HSE06 gives the cobalt interstitial (Co<sub>i</sub>) in Si (charge 0, spin 1/2, about D3d symmetry, nucleus: Si with 4 Si at 2.35 to 2.36 Å, 3.55 Å from the atom with the most spin, mean of 6 alike) (remark: not HSE06's ground state) a spin density integrated over the atom's Voronoi cell of -0.001 electrons.

r2SCAN on HSE06 geometries predicts that Tc on Ga's site in 3C-GaP (charge -1, spin 1/2, about C3v symmetry, nucleus: Tc with 4 P at 2.29 to 2.33 Å, part of the defect and with the most spin) has a spin density integrated over the atom's Voronoi cell of 0.499 electrons.

DD-PBE0 on HSE06 geometries gives manganese incorporated on the hafnium sublattice (Mn<sub>Hf</sub>) in ordered Hf<sub>0.5</sub>Zr<sub>0.5</sub>O<sub>2</sub> (space group Pc) (polar orthorhombic phase, Hf and Zr in alternate (001) planes, charge -2, spin 5/2, about C1 symmetry, nucleus: Mn with 6 O at 2.09 to 2.34 Å, part of the defect and with the most spin) a spin density integrated over the atom's Voronoi cell of 4.652 electrons.

PBEsol on HSE06 geometries gives cadmium incorporated on the tin sublattice (Cd<sub>Sn</sub>) in rutile SnO<sub>2</sub> (charge 0, spin 1, about D2h symmetry, nucleus: Sn with 6 O at 2.05 to 2.07 Å, 2.05 Å from the atom with the most spin, mean of 8 alike) a spin density integrated over the atom's Voronoi cell of 0.000 electrons.

HSE06 gives In on Ga's site next to a vacancy of Ga in wurtzite GaN (space group P63mc) (charge -1, spin 1, about Cs symmetry, nucleus: Ga with 4 N at 1.92 to 1.95 Å, 1.93 Å from the atom with the most spin, mean of 2 alike) a spin density integrated over the atom's Voronoi cell of -0.002 electrons, an atomic s spin population ρ<sub>s</sub> (PAW sphere) of -0.005 electrons, a N<sub>p</sub>↑ − N<sub>p</sub>↓ in the atom's PAW sphere of -0.010 electrons and a N<sub>d</sub>↑ − N<sub>d</sub>↓ in the atom's PAW sphere of 0.010 electrons.

DD-PBE0 on HSE06 geometries predicts that nitrogen incorporated on the oxygen sublattice neighboring scandium incorporated on the hafnium sublattice (N<sub>O</sub>–Sc<sub>Hf</sub>) in ferroelectric orthorhombic HfO<sub>2</sub> (charge +1, spin 1/2, on the O site with 3 Hf at a mean 2.10 Å, about C1 symmetry, nucleus: Hf with 7 O at 2.05 to 2.41 Å, 3.22 Å from the atom with the most spin) (remark: the electron may be partly the host's own) has a spin density integrated over the atom's Voronoi cell of 0.008 electrons.

HSE06 gives a vacancy on the silicon sublattice (V<sub>Si</sub>) in zircon (ZrSiO<sub>4</sub>) (charge 0, spin 1, about C1 symmetry, nucleus: Si with 4 O at 1.62 to 1.64 Å, 3.07 Å from the atom with the most spin) (remark: a lower, rearranged state exists; the state is in doubt) a spin density integrated over the atom's Voronoi cell of 0.000 electrons.

HSE06 predicts that sulfur incorporated on the silicon sublattice (S<sub>Si</sub>) in zinc-blende Si<sub>0.5</sub>Ge<sub>0.5</sub> (an ordered alloy, charge +1, spin 1/2, about Td symmetry, nucleus: Si with 4 Ge at 2.40 to 2.41 Å, 5.97 Å from the atom with the most spin, mean of 12 alike) has a spin density integrated over the atom's Voronoi cell of 0.008 electrons, an atomic s spin population ρ<sub>s</sub> (PAW sphere) of 0.001 electrons and a N<sub>p</sub>↑ − N<sub>p</sub>↓ in the atom's PAW sphere of 0.002 electrons.

r2SCAN on HSE06 geometries predicts that beryllium incorporated on the silicon sublattice neighboring germanium incorporated on the silicon sublattice (Be<sub>Si</sub>–Ge<sub>Si</sub>) in 4H-SiC (4H polytype, charge -1, spin 1/2, on the hexagonal site of Si and the hexagonal site of Si, about C1 symmetry, nucleus: Si with 4 C at 1.85 to 1.90 Å, 1.85 Å from the atom with the most spin, mean of 2 alike) has a spin density integrated over the atom's Voronoi cell of 0.001 electrons.

PBEsol on HSE06 geometries gives antisite arsenic on the gallium sublattice neighboring a vacancy on the gallium sublattice (As<sub>Ga</sub>–V<sub>Ga</sub>) in GaAs (charge 0, spin 1/2, about C1 symmetry, nucleus: Ga with 4 As at 2.43 to 2.52 Å, 2.43 Å from the atom with the most spin) (remark: probably depends on the cell's size) a spin density integrated over the atom's Voronoi cell of 0.016 electrons.

r2SCAN on HSE06 geometries predicts that vanadium incorporated on the titanium sublattice in rutile (TiO<sub>2</sub>) (charge 0, spin 1/2, about C2v symmetry, nucleus: Ti with 6 O at 1.90 to 2.01 Å, 2.92 Å from the atom with the most spin, mean of 2 alike) (remark: its structure isn't quite that of the measured centre) has a spin density integrated over the atom's Voronoi cell of 0.012 electrons.

PBEsol on HSE06 geometries predicts that N on O's site next to N on O's site in HfSiO4 (space group I41/amd) (charge -1, spin 1/2, about C1 symmetry, nucleus: Hf with 7 O at 2.10 to 2.34 Å and 1 N at 2.19 Å, 4.74 Å from the atom with the most spin) (remark: this charge is never the stable one) has a spin density integrated over the atom's Voronoi cell of 0.013 electrons.